Simulation summary

[GGA-PBEsol] trigonal Zn2STe (P3m1, trigonal), uniaxially strained by -0.75% along [1-100]: theoretical smallest direct gap = 0.164 eV
[BLYP] CdZn5Sb4 (P-42m) (remark: doubtful): density of states within about 0.2 eV of the Fermi level = 0.261 states/eV per atom
[r²SCAN] rock-salt BaTe: melting point = 2106 K [experiment: melting point = 1527 °C]
[LDA (VWN)] HfTiGe2 (Pmma), +3% biaxial strain in the (001) plane: theoretical band gap = 0.0 eV
[GGA-PBE] rhombohedral CrFeO3 (R-3, rhombohedral): volume = 10 Å³ per atom
[DFT-LDA] orthorhombic WMoNi2 (Pmm2, orthorhombic), (100) biaxial strain, ε = +1.6% (remark: doubtful): mean Fermi velocity = 3.272 10⁵ m/s
[GGA-PBE] zinc-blende AlP (F-43m, cubic), (001) biaxial strain, ε = +0.75% (remark: without LO-TO splitting): top optical phonon = 425 cm⁻¹ [experiment: unstrained AlP (F-43m): zone-centre TO phonon = 54.6 meV (300 K)]
[CHGNet 0.3.0 (machine-learned potential)] Li2TaNbO6 (R-3): bulk modulus = 126 GPa
[DFT-LDA] monoclinic TaWMoSi6 (Cm, monoclinic), under +3% shear between [100] and [010]: density of states within about 0.2 eV of the Fermi level = 0.244 states/eV per atom, energy relative to the unstrained cell = 8.094 meV/atom, shear stress = 6.416 GPa
[SevenNet-l3i5 (machine-learned potential)] orthorhombic AlNbO4 (Cmmm, orthorhombic), uniaxially strained by +1% along [001]: energy relative to the unstrained cell = 1.027 meV/atom, uniaxial stress, positive in tension = 3.086 GPa
[GGA-PBE] MoP (P-6m2): lattice constant a = 3.239 Å, lattice constant c = 3.194 Å, density = 7.262 g/cm³, mean distance to the nearest neighbour = 2.459 Å [experiment: a = 3.23, c = 3.207 Å (WC type, hexagonal), density = 7.34 g/cm³ (hexagonal, 298 K)]
[MACE-MPA-0+D3(BJ) (machine-learned potential)] trigonal In2SeS (P3m1, trigonal): energy of formation = -0.5 eV per atom